Within r2SCAN on HSE06 geometries, the aluminum-vacancy pair (Al_Si–V_C) in zinc-blende silicon carbide (3C polytype, charge 0, spin 1/2, about Cs symmetry, nucleus: C with 4 Si at 1.87 to 1.89 Å, 1.87 Å from the atom with the most spin, mean of 2 alike) (remark: in a test radical the isotropic part was over 25% off the all-electron value) is found to have an isotropic ¹³C hyperfine coupling a of 19.7 MHz and an axial ¹³C hyperfine coupling b (A∥ = a + 2b) of 4.23 MHz. An aluminum-vacancy complex (Al_C–V_C) in diamond (carbon) (charge -1, spin 1, about D3d symmetry, nucleus: C with 4 C at 1.52 to 1.55 Å, 1.52 Å from the atom with the most spin, mean of 6 alike) was studied in r2SCAN on HSE06 geometries (remark: in a test radical the isotropic part was over 25% off the all-electron value), where its isotropic ¹³C hyperfine coupling a equals -4.54 MHz and its axial ¹³C hyperfine coupling b (A∥ = a + 2b) equals 0.42 MHz.